| Compound | Space group | Method | Largest principal value of the r2SCAN BTE lattice thermal conductivity tensor at room temperature [W/mK] | Ratio of polycrystalline to single-crystal lattice thermal conductivity for 50 nm grains at room temperature in r2SCAN [%] |
|---|---|---|---|---|
| Ag2InGaO4 | P-3m1 | r2SCAN | 17.82 | 50 |